crystal, case, theory, remark, Ea (from the adsorbed state) [eV], transition-state energy relative to the separated reactants [eV], "energy barrier for the reverse reaction, starting from an intermediate [eV]"
α-quartz SiO2(0001) with 9.7 geminal silanols per nm², "etch step (*O)SiF3 + NH3(g) → *OH + SiF3(NH2)(g) (NH3 breaking the last Si-O back bond; once the site has reacted with 1 HF), 1.44 nm² cell", HSE06-D3(BJ)//r2SCAN+rVV10 with a ωB97M-V cluster correction, r2SCAN+rVV10 missed its lab check on barriers; a higher saddle may lie on the way, 1.40, 0.64, 0.63